ScGa3Al2 (space group P-3m1)
functional: r2SCAN, for the best-conducting or the mean polarisation
lowest plasmon energy (best-conducting or mean polarization): 15.10 eV

LiPtSb (space group P6_3mc)
functional: r2SCAN, for the best-conducting or the mean polarisation
lowest plasmon energy (best-conducting or mean polarization): 15.70 eV

NiAlSi (space group F-43m)
functional: r2SCAN, for the best-conducting or the mean polarisation
lowest plasmon energy (best-conducting or mean polarization): 2.00 eV

barium magnesium rhenium oxide (Ba2MgReO6) (space group Fm-3m)
functional: r2SCAN, for the best-conducting or the mean polarisation
lowest plasmon energy (best-conducting or mean polarization): 0.91 eV

LiCa2CuBi4 (space group P-4m2)
functional: r2SCAN+rVV10, for the best-conducting or the mean polarisation
lowest plasmon energy (best-conducting or mean polarization): 13.95 eV

BaMo3Te3 (space group P6_3/m), wavelength: 633, thickness: 10
functional: r2SCAN+rVV10, for the best-conducting or the mean polarisation
lowest plasmon energy (best-conducting or mean polarization): 1.12 eV

LiTlI (space group P4/nmm), wavelength: 633, thickness: 10
functional: r2SCAN, for the best-conducting or the mean polarisation
lowest plasmon energy (best-conducting or mean polarization): 2.30 eV

ZnB2N2 (space group P-3m1), wavelength: 633, thickness: 10
functional: PBEsol, for the best-conducting or the mean polarisation
lowest plasmon energy (best-conducting or mean polarization): 1.64 eV

Th2ScB6C3 (space group P6/mmm)
functional: r2SCAN, for the best-conducting or the mean polarisation
lowest plasmon energy (best-conducting or mean polarization): 17.43 eV

BiTaS2 (space group P-6m2), wavelength: 633, thickness: 10
functional: r2SCAN+rVV10, for the best-conducting or the mean polarisation
lowest plasmon energy (best-conducting or mean polarization): 20.14 eV

AuIr2S4 (space group P2/m)
functional: r2SCAN, for the best-conducting or the mean polarisation
lowest plasmon energy (best-conducting or mean polarization): 1.14 eV

InTe2 (space group P-3m1)
functional: r2SCAN+rVV10, for the best-conducting or the mean polarisation
lowest plasmon energy (best-conducting or mean polarization): 15.31 eV

MgNiSb (space group Pnma), wavelength: 633, thickness: 10
functional: PBEsol, for the best-conducting or the mean polarisation
lowest plasmon energy (best-conducting or mean polarization): 15.33 eV

CaMg7B2 (space group P3m1)
functional: r2SCAN, for the best-conducting or the mean polarisation
lowest plasmon energy (best-conducting or mean polarization): 7.45 eV

CaPt2Al2 (space group I4/mmm)
functional: r2SCAN, for the best-conducting or the mean polarisation
lowest plasmon energy (best-conducting or mean polarization): 14.41 eV

HfBe2 (space group P6/mmm)
functional: r2SCAN, for the best-conducting or the mean polarisation
lowest plasmon energy (best-conducting or mean polarization): 18.21 eV

LiSnSb2 (space group P4/mmm)
functional: r2SCAN+rVV10, for the best-conducting or the mean polarisation
lowest plasmon energy (best-conducting or mean polarization): 14.65 eV

CaIn2 (space group P6_3/mmc)
functional: r2SCAN, for the best-conducting or the mean polarisation
lowest plasmon energy (best-conducting or mean polarization): 11.53 eV

LiMgGa (space group P-62m), wavelength: 250, thickness: 10
functional: PBE, for the best-conducting or the mean polarisation
lowest plasmon energy (best-conducting or mean polarization): 11.97 eV

Nb2CSb (space group P6_3/mmc), wavelength: 633, thickness: 10
functional: r2SCAN, for the best-conducting or the mean polarisation
lowest plasmon energy (best-conducting or mean polarization): 18.53 eV

Hg5O (space group P-3m1)
functional: r2SCAN+rVV10, for the best-conducting or the mean polarisation
lowest plasmon energy (best-conducting or mean polarization): 6.81 eV

PdCuAl4 (space group P4/mmm)
functional: r2SCAN, for the best-conducting or the mean polarisation
lowest plasmon energy (best-conducting or mean polarization): 16.43 eV

Tl2Te2Br (space group I4/mmm)
functional: r2SCAN+rVV10, for the best-conducting or the mean polarisation
lowest plasmon energy (best-conducting or mean polarization): 2.54 eV

LiTiIn4 (space group Pmmm), wavelength: 300, thickness: 10
functional: r2SCAN, for the best-conducting or the mean polarisation
lowest plasmon energy (best-conducting or mean polarization): 12.17 eV